With r2SCAN, we obtain for MgPd₆Ag₃ [P2₁/m] a mean Bader basin volume (Mg) of 5.4 Å³, a mean Bader basin volume (Pd) of 17.5 Å³ and a mean Bader basin volume (Ag) of 15.6 Å³.

Calculations on TaNi6Al [P4/mmm] with r2SCAN yield a mean Bader basin volume (Ta) of 12.1 Å³, a mean Bader basin volume (Ni) of 12.4 Å³ and a mean Bader basin volume (Al) of 5.4 Å³.